DFT results

When a (100)-oriented film of TiAu (≈14 Å thick, Au → Cu substitution at the outermost Au sites) is calculated with SOGGA, the E_vac − EF is 4.08 eV.
When the (100) surface of GaB4As5 (Imm2) (3.5 Å film) is calculated with PBEsol+D3(BJ) (remark: doubtful: it includes the strain energy of another functional's geometry), the E_surf is 1.23 J/m².
When the (10-10) surface of Mg2RhSi (P63/mmc) (3.6 Å film) is calculated with r2SCAN, the mean nearest-neighbour (NN) spacing is 2.398 Å, the slab thickness between the outermost nuclei is 2.686 Å and the minimum atomic pair distance r_min is 2.179 Å.
We ran r2SCAN on the (110) surface of Zr6N5 (C2/m) (d_slab = 13.9 Å) and found that its E_vac − EF is 3.36 eV.
We ran LDA on NbMoS4 (Cm) and found that its formation enthalpy is -1.16 eV/atom.
When BaLa2Co (P-3m1) is calculated with MACE-MPA-0 (machine-learned potential), the average volume per atom is 36.8 A^3/atom.
We ran r2SCAN on Te on the P site (TeP) (site 3 of 3) in Al3NP2 (P-4m2) (substitution level 1/16) (remark: doubtful) and found that its total spin magnetic moment of the cell is 0.111 μ_B and its largest local magnetic moment (spin contribution) is 0.002 μ_B.
We ran r2SCAN+SOC on the (100) surface of SrZn2Ge2 (P4/nmm) (d_slab = 8.7 Å) and found that its density of states N(E) averaged over approximately EF ± 0.2 eV is 0.303 states/eV per atom.
We ran r2SCAN+SOC on a neutral vacancy on the Rh sublattice (VRh) (site 2 of 3) in La2Rh4AgAs3 (P-4m2) (30-atom simulation cell, with respect to the elemental phases) (remark: doubtful: it includes the strain energy of another functional's geometry) and found that its defect formation enthalpy ΔHf is 1.45 eV.
We ran mTASK on ZnCdGe2P2As2 (C2) and found that its electron band mass is 0.21 m0.
We ran rev-vdW-DF2 on the (110) surface of NbW (Amm2) (d_slab = 8.3 Å) and found that its E_vac − EF is 4.10 eV.
We ran TM on the (11-20) surface of AgCu6 (R-3) (10.2 Å film) (remark: doubtful: it includes the strain energy of another functional's geometry) and found that its E_surf is 1.99 J/m².